Simulation summary

Co4Cu3Ge2 in #164 by DFT (r2SCAN) -> magnetization M 0.47 μB per atom
Re3TiS6Te2 in #156 by HSE06+D3(BJ) -> magnetization M 0.14 μB per atom
PtMn3N antiperovskite, in the Mn3CuN lattice by AM05 -> magnetization M 1.91 μB per atom
CrW2CN2 in C2, at 5 GPa by r²SCAN+rVV10 -> magnetization M 0.28 μB per atom
CuMn3N in #115 by HSE12s -> magnetization M 0.00 μB per atom
Mn5S2Te3 in #160 by DFT (PBEsol) (remark: not the ground state) -> magnetization M 2.30 μB per atom
Ba2LaRuO6 in R-3, +1.5% biaxial strain in the (0001) plane, other dimensions held by DFT (r2SCAN) (remark: not the ground state) -> magnetization M 0.30 μB per atom
Co3Fe3Ti2TaSi3 in #44 by DFT (r2SCAN) -> magnetization M 0.33 μB per atom
CuCoMo6 in #200 by hybrid DFT (HSE06) -> magnetization M 0.39 μB per atom
ZrTiPbO2 in Cmcm by LDA (VWN) -> magnetization M 0.14 μB per atom
CrSrF6 in #166 by DFT (r2SCAN) -> magnetization M 0.25 μB per atom
GdPdZn2Al in Imm2 by hybrid DFT (HSE06) -> magnetization M 1.49 μB per atom